Compound; Symmetry; Theory; Result; experimental value
magnesium bromide; P-3m1, No. 164; r2SCAN+U; "elastic shear modulus 9 GPa; Young's modulus of elasticity 22 GPa"; -
sodium sulfite; P-3, No. 147; DFT-r2SCAN; "elastic shear modulus 23 GPa; Young's modulus of elasticity 60 GPa"; -
Co3Be2B; Cmcm, No. 63; DFT-r2SCAN; "elastic shear modulus 116 GPa; Young's modulus of elasticity 293 GPa"; -
CuZn3Te4; P-43m; r2SCAN+rVV10; "elastic shear modulus 18 GPa; Young's modulus of elasticity 48 GPa"; -
Sc2GeI2; R-3m; r2SCAN+rVV10; "elastic shear modulus 19 GPa; Young's modulus of elasticity 47 GPa"; -
Ho5SiSe5; C2/m, No. 12; DFT-r2SCAN; "elastic shear modulus 46 GPa; Young's modulus of elasticity 112 GPa"; -
K3BP2; C2/c, No. 15; DFT-r2SCAN; "elastic shear modulus 9 GPa; Young's modulus of elasticity 23 GPa"; -
AgGaGeS4; I-4; DFT-r2SCAN; "elastic shear modulus 19 GPa; Young's modulus of elasticity 49 GPa"; -
HfZr2Se6; P-3m1, No. 164; r2SCAN+rVV10; "elastic shear modulus 24 GPa; Young's modulus of elasticity 59 GPa"; -
GaAlN2; Pna2_1, No. 33; r2SCAN+rVV10; "elastic shear modulus 122 GPa; Young's modulus of elasticity 306 GPa"; -
NiCd; P4/mmm, No. 123; DFT-r2SCAN; "elastic shear modulus 49 GPa; Young's modulus of elasticity 131 GPa"; -
Li6Sb2As; P-62m, No. 189; DFT-r2SCAN; "elastic shear modulus 27 GPa; Young's modulus of elasticity 66 GPa"; -
BiCuTe2; P3m1, No. 156; DFT-r2SCAN; "elastic shear modulus 22 GPa; Young's modulus of elasticity 58 GPa"; -
RhPd2Be3; P4/mmm; DFT-r2SCAN; "elastic shear modulus 104 GPa; Young's modulus of elasticity 265 GPa"; -
Ti3NbAl2; P-3m1; DFT-r2SCAN; "elastic shear modulus 68 GPa; Young's modulus of elasticity 175 GPa"; -
Y2Pt3Ga5; Cmc2_1, No. 36; DFT-r2SCAN; "elastic shear modulus 43 GPa; Young's modulus of elasticity 114 GPa"; -
Dy2NiSi2; C2/m, No. 12; DFT-r2SCAN; "elastic shear modulus 68 GPa; Young's modulus of elasticity 168 GPa"; -
Fe3Si2O8; P2_1/c, No. 14; r2SCAN+U; "elastic shear modulus 68 GPa; Young's modulus of elasticity 175 GPa"; -
Ca10(PO4)6S; P-3, No. 147; DFT-r2SCAN; "elastic shear modulus 47 GPa; Young's modulus of elasticity 119 GPa"; -
Ti3Se4; P6_3/m, No. 176; DFT-r2SCAN; "elastic shear modulus 41 GPa; Young's modulus of elasticity 99 GPa"; -
Mg5OS4; I-4m2; DFT-r2SCAN; "elastic shear modulus 26 GPa; Young's modulus of elasticity 69 GPa"; -
Mg4TeSe3; Pmn21; r2SCAN+rVV10; "elastic shear modulus 16 GPa; Young's modulus of elasticity 42 GPa"; -
Sr5CaO6; C2/m, No. 12; DFT-r2SCAN; "elastic shear modulus 62 GPa; Young's modulus of elasticity 153 GPa"; -
SrZr5O11; Cmcm, No. 63; DFT-r2SCAN; "elastic shear modulus 61 GPa; Young's modulus of elasticity 162 GPa"; -
Zr6PdBi2; P-62m, No. 189; DFT-r2SCAN; "elastic shear modulus 59 GPa; Young's modulus of elasticity 150 GPa"; -
potassium tetrathiophosphate; Pnma, No. 62; DFT-r2SCAN; "elastic shear modulus 11 GPa; Young's modulus of elasticity 27 GPa"; -
aluminum diboride; P6/mmm, No. 191; DFT-PBEsol; "elastic shear modulus 124 GPa; Young's modulus of elasticity 305 GPa"; Young's modulus = 500 GPa (platelet)
Pa3Ru7P4; C2/m, No. 12; DFT-r2SCAN; "elastic shear modulus 91 GPa; Young's modulus of elasticity 241 GPa"; -
CaSn2O5; Pbam; DFT-r2SCAN; "elastic shear modulus 53 GPa; Young's modulus of elasticity 138 GPa"; -
BiScTe3; P2/m; r2SCAN+rVV10; "elastic shear modulus 18 GPa; Young's modulus of elasticity 46 GPa"; -
Sc4Sb3Se; Cmmm; r2SCAN+rVV10; "elastic shear modulus 47 GPa; Young's modulus of elasticity 116 GPa"; -
Y6In2N; Fm-3m, No. 225; DFT-r2SCAN; elastic shear modulus 42 GPa; -